DFT results

1. V_O3 (threefold site) adjacent to Sn and Sc in HfO2 with Δμ(O) = −3 eV: DFT-HSE06 optical depth of the first electron 3.75 eV, binding energy 1.35 eV